NbNi$_4$Ga (C2/m) was studied in SevenNet-0 (machine-learned potential), where its lowest optical phonon at the zone centre (negative if imaginary) equals 102.1 cm⁻¹.
Within PBEsol+SOC, MgV$_2$Cl$_6$ (C2/m) (remark: not the ground state) is found to have a largest spin moment on one atom of 2.616 μB and a largest orbital moment on one atom, in size of 0.033 μB.
Cs2SrMnBr6 (P-3m1) was studied in PBEsol+DMFT, where its largest lasting moment of a d shell in the paramagnet equals 4.875 μB and its largest instantaneous moment of a d shell equals 4.888 μB.
Rb$_2$ScInI$_4$Br$_2$ (P-1) was studied in DFT-PBEsol, where its bulk modulus equals 14 GPa.
Within DFT-PBEsol, Rb$_2$K$_3$LiO$_2$Te (Pmm2) (remark: without LO-TO splitting) is found to have a highest zone-center phonon frequency of 782 cm-1.
BiN$_2$F$_5$ (Immm) was studied in r2SCAN+D3(BJ) (remark: doubtful), where its volume equals 17.6 Å³/atom.
Within DFT-PBEsol, In$_3$SbSe$_2$ (I4/mmm) (+1.6% uniaxial strain parallel to [110]) (remark: without LO-TO splitting) is found to have a highest zone-center phonon frequency of 154 cm-1.
Within hybrid DFT (HSE06), LaAgCdSb2 (P3m1) (+3% shear strain between [11-20] and [1-100]) is found to have a calculated smallest direct gap of 0.928 eV, an energy relative to the unstrained cell of 2.678 meV/atom and a shear stress of 0.996 GPa.
Within DFT (r2SCAN), Sr2ScNbO6 (C2/m) (remark: doubtful) is found to have a hole mass (harmonic mean over directions) of 2.131 m_e.
Within hybrid DFT (HSE06), TiRuNi$_2$ (P4/mmm) is found to have a density of states within about 0.2 eV of the Fermi level of 0.730 states/eV per atom, a mean Fermi velocity of 3.643 10⁵ m/s, a shear modulus (Hill average) of 101.2 GPa, a Young's modulus (Hill average) of 265.2 GPa, an elastic constant C11 of 308.9 GPa and an elastic constant C12 of 215.3 GPa.
Within r2SCAN+D3(BJ)-ATM, Mg$_3$HfZr$_2$N$_6$ (C2/m) (remark: doubtful) is found to have a mean electron effective mass of 0.37 m_e.
Within MACE-MPA-0 (machine-learned potential), NiPdAgIn (Pmmm) is found to have a bulk modulus of 114 GPa.
Within DFT-PBEsol, Mg$_2$HgZnTe$_4$ (I-42m) is found to have an elastic Debye temperature of 172.3 K.
Within BEEF-vdW, Cd$_3$PbSTe$_3$ (P3m1) (lattice parameters set to Cd$_3$HgSTe$_3$ values) is found to have a calculated smallest direct gap of 1.051 eV.
BaMgPd$_2$Cd$_2$ (P-3m1) was studied in r2SCAN-L, where its calculated band gap equals 0.00 eV.
Ni$_5$Si (Cmmm) was studied in hybrid DFT (HSE06), where its density of states within about 0.2 eV of the Fermi level equals 0.271 states/eV per atom, its spin polarisation near the Fermi level equals 9.36 % and its largest spin moment on one atom equals 0.839 μB.
Within hybrid DFT (HSE06), BaCdO$_2$ (P3$_1$21) (lattice parameters set to BaZnO$_2$ values) is found to have a calculated smallest direct gap of 3.416 eV.
Within PBEsol+SOC, CsVN$_2$ (Fd-3m) is found to have a calculated band gap of 0.57 eV.
Within DFT (LDA), aluminum oxide (Al$_2$O$_3$) (P6$_3$/mmc) is found to have a formation energy of -3.32 eV/atom. Experiment gives Al2O3 (α (corundum), R-3c) a formation enthalpy of -1669.8 kJ/mol, or -3.4612 eV/atom (298 K).
Within DD-r2SCANH, BaSr$_2$Zn$_3$O$_6$ (C2) is found to have a calculated smallest direct gap of 5.013 eV.
Within GW (G0W0 from r2SCAN), CsKRb2Mg4P4 (I4mm) (+2% biaxial strain in the (100) plane) is found to have a calculated smallest direct gap of 2.488 eV.
Within DFT (r2SCAN), Rb$_2$BaThTe$_4$ (P2/m) is found to have a mean electron effective mass of 0.72 m_e.
Within WC, Na$_2$AlGaTe$_4$ (I-42m) is found to have a mean electron effective mass of 0.23 m_e.
Within B1WC, BeCd$_4$S$_5$ (I-4m2) is found to have a calculated smallest direct gap of 2.290 eV.